An Y–La defect pair (YZr–LaZr) in zircon (ZrSiO₄) (charge 0, spin 1, about C1 symmetry, nucleus: Y with 8 O at 2.20 to 2.62 Å, part of the defect, 6.04 Å from the atom with the most spin) was studied in HSE06 (remark: the defect's images may have set the spin's place; the isotropic part lacks core polarization), where its ⁸⁹Y HFC principal value (smallest in magnitude) equals 2.52 MHz, its ⁸⁹Y hyperfine A-tensor eigenvalue of second-largest magnitude equals 4.87 MHz and its ⁸⁹Y HFC principal value (largest in magnitude) equals 5.57 MHz. Within ωB97X-D3(BJ), the gas-phase protolysis ScHCl2 + H2 → ScH2Cl + HCl is found to have a S(products) − S(reactants) at 298 K and 1 bar of 21.6 J/(mol K) and a zero-point energy correction to the reaction enthalpy of 0.5 kJ/mol.